With DFT-HSE06, we obtain for the (100) AuCs3Ge4 surface [Pmmn] (14.2 Å thick) a valence band maximum below the vacuum level of 2.7 eV.
With TM, we obtain for the (010) surface of In4GaP4Sb [Imm2] (8.4 Å film) a valence band maximum below the vacuum level of 4.6 eV.
Calculations on the (0001) magnesium orthovanadate surface [R-3m] (9.1 Å thick) with DFT-PBEsol yield a valence band maximum below the vacuum level of 7.1 eV.
With DFT-HSE06, we obtain for the (100) tetragonal potassium borohydride surface (9.3 Å thick) a valence band maximum below the vacuum level of 7.4 eV.